At the r2SCAN on HSE06 geometries level, the (W_{Hf} + V_{Hf}) complex in m-HfO₂ (charge -1, spin 1/2, about C1 symmetry, nucleus: Hf with 7 O at 2.05 to 2.26 Å, 3.63 Å from the atom with the most spin) (remark: this charge is never the stable one) shows a spin density integrated over the atom's Voronoi cell of 0.000 electrons.